Calculated properties

Task: estimate the r²SCAN+rVV10 result for LiTlTcCl6 (space group P-31c, no. 163).
Answer: E_above_hull 57 meV atom⁻¹, energy of cohesion 3.40 eV/atom, calculated density 3.60 g cm⁻³ and energy of formation including the spin-orbit interaction -1.321 eV/atom

Q: What does DFT (r2SCAN) give for La4Pd12Au (space group Im-3m)?
A: The shortest Pd–Au bond length is 2.64 angstrom, the closest Pd–Pd contact distance is 2.75 angstrom and the shortest La–Pd bond length is 3.06 angstrom.

Q: What does DFT (r2SCAN) give for CrRuP (space group Pnma, no. 62)?
A: The elastic constant C11 is 277 GPa, the elastic constant C12 is 108 GPa, the elastic constant C13 is 116 GPa, the elastic constant C22 is 331 GPa, the elastic constant C23 is 134 GPa and the elastic constant C33 is 403 GPa.

Q: What does r²SCAN+rVV10 give for Sr(H2PO4)2 (space group P1, no. 1)?
A: The volume per atom is 10.5 Å³/atom.

Q: What does DFT (r2SCAN) give for Zr3Ni2Ge4 (space group C2/m)?
A: The optical reflectivity R at 450 nm is 47 %, the optical reflectivity R at 550 nm is 51 %, the optical reflectivity R at 633 nm is 52 % and the optical reflectivity R at 650 nm is 52 %.

Task: estimate the r²SCAN+rVV10 result for Y6Sb2Te3S (space group C2/m).
Answer: elastic constant C11 145 GPa, elastic constant C12 23.8 GPa, elastic constant C13 29.6 GPa, elastic constant C22 120 GPa, elastic constant C23 63.3 GPa and elastic constant C33 114 GPa

Task: estimate the hybrid DFT (HSE06) result for BaYbMgAs2 (space group Cmc21, no. 36).
Answer: calculated lowest direct bandgap 0.79 eV, calculated band gap with SOC 0.32 eV and calculated direct gap E_g,dir with spin-orbit coupling included 0.41 eV

Q: What does DFT (r2SCAN) give for Fe3Ge (space group I4/mmm, no. 139)?
A: The imaginary part of the dielectric constant due to interband transitions at 3 eV is 16 and the imaginary part of the dielectric constant due to interband transitions at 5 eV is 7.5.

Q: What does r²SCAN+rVV10 shifted to the HSE06 gap give for C12H12AgNO3S (space group P21, no. 4)?
A: The direct optical absorption onset E_onset at 1 μm⁻¹ is 4.29 eV, the calculated E_onset − E_g is 0.41 eV, the direct optical absorption onset E_onset at 10 μm⁻¹ is 5.25 eV, the 589 nm absorption coefficient due to k-conserving transitions is 0.00 per μm and the ideal solar cell efficiency for a 0.5 μm thick absorber with direct absorption only is 0.0 %.

Q: What does r²SCAN+U give for Rb2Cr3MoF12 (space group C2/m, no. 12)?
A: The intraband plasma frequency is 0.54 eV, the Fermi velocity v_F (rms) is 2.06 ×10⁵ m/s, the λ × ρ_0 is 380 ×10⁻¹⁶ Ω m², the minimum unscreened plasma frequency is 0.01 eV, the max. plasma freq. is 0.92 eV and the figure of merit ρλ along the optimal transport axis is 137 ×10⁻¹⁶ Ω m².

Q: What does r²SCAN+rVV10 shifted to the HSE06 gap give for CaRuCl6 (space group C2/m, no. 12)?
A: The n_∞ is 1.96, the optical permittivity ε_opt is 3.82, the refractive index at 589 nm is 1.97, the Δn (long-wavelength limit) is 0.070, the birefringence at 589 nm is 0.295 and the direct optical absorption onset E_onset at 1 μm⁻¹ is 1.92 eV.

Q: What does hybrid DFT (HSE06) give for La3AgGeS7 (space group P63, no. 173)?
A: The calculated lowest direct bandgap is 3.02 eV and the calculated band gap with SOC is 2.80 eV.
When La3AgGeS7 (P63) is measured, the band gap is 2.5 eV (hexagonal).

Task: estimate the DFT (r2SCAN) result for Ni6Ge2Si (space group P-62m, no. 189).
Answer: unscreened Drude ħω_p 3.58 eV, smallest principal value of unscreened ħω_p 3.30 eV, first (lowest) plasmon energy 19.31 eV, opaque-surface solar absorptance α_sol 44 %, luminous transmittance T_lum for a 10 nm thin film 21 % and spectral width of the hyperbolic regime 0.00 eV

Q: What does r²SCAN+rVV10 give for Mn2CrVTe6 (space group R3, no. 146)?
A: The DOS at E_F with SOC is 0.34 per eV per atom.

Q: What does r²SCAN+rVV10 give for Ca7Bi3O2 (space group Cmmm, no. 65)?
A: The Ca 3d PDOS at E_F (states/eV/Ca atom) is 0.39, the Bi 6s PDOS at E_F (states/eV/Bi atom) is 0.016, the Bi 6p PDOS at E_F (states/eV/Bi atom) is 0.052 and the O 2p PDOS at E_F (states/eV/O atom) is 0.025.

Task: estimate the DFT (r2SCAN) result for Sc2PSe (space group R-3m).
Answer: imaginary part of the dielectric constant due to interband transitions at 0.5 eV 3.7, imaginary part of the dielectric constant due to interband transitions at 0.75 eV 1.3, imaginary part of the dielectric constant due to interband transitions at 1 eV 0.84, imaginary part of the dielectric constant due to interband transitions at 1.25 eV 8.4, imaginary part of the dielectric constant due to interband transitions at 1.5 eV 4.4 and imaginary part of the dielectric constant due to interband transitions at 2 eV 5.2

Task: estimate the DFT (r2SCAN) result for GaIrO4 (space group P21/c, no. 14).
Answer: net magnetic moment μ 0.00 μB per atom

Task: estimate the r²SCAN+U result for PmMnO3 (space group Pnma, no. 62).
Answer: VBM offset between the two spin channels 1.75 eV and energy of the other spin channel's band edge above the conduction band minimum 2.02 eV

Task: estimate the DFT (r2SCAN) result for ordered Hf0.5Zr1.5GeC (space group P3m1, no. 156).
Answer: intraband plasma frequency 4.43 eV, Fermi velocity v_F (rms) 5.73 ×10⁵ m/s, λ × ρ_0 15.9 ×10⁻¹⁶ Ω m², minimum unscreened plasma frequency 3.17 eV, max. plasma freq. 4.93 eV and figure of merit ρλ along the optimal transport axis 13.4 ×10⁻¹⁶ Ω m²

Q: What does DFT (r2SCAN) give for Pd2MnAl (space group P4/mmm, no. 123)?
A: The avg. Bader charge (Pd) is -1.26 e, the avg. Bader charge (Mn) is 0.85 e and the avg. Bader charge (Al) is 1.67 e.

Task: estimate the DFT (r2SCAN) result for CrFeRuGe (space group F-43m, no. 216).
Answer: imaginary part of the dielectric constant due to interband transitions at 3 eV 29 and imaginary part of the dielectric constant due to interband transitions at 5 eV 11

Q: What does DFT (r2SCAN) give for La8CoAg2 (space group C2/m)?
A: The density of states at the Fermi level is 0.97 per eV per atom.

Q: What does DFT (r2SCAN) give for Li6Mg3Tl (space group P21/m)?
A: The average Bader volume of Li is 4.2 Å³, the average Bader volume of Mg is 39.7 Å³ and the average Bader volume of Tl is 53.8 Å³.

Task: estimate the DFT (r2SCAN) result for SrYPt2Zn2 (space group P-3m1).
Answer: DOS at E_F with SOC 0.62 per eV per atom